We ran WC on the zinc cadmium aluminum oxide ZnCdAl<sub>4</sub>O<sub>8</sub> (F-43m, #216) (remark: doubtful: it includes the strain energy of another functional's geometry) and found that its energy of mixing from CdAl2O4 and ZnAl2O4 in the Fd-3m structure is 15.88 meV/atom.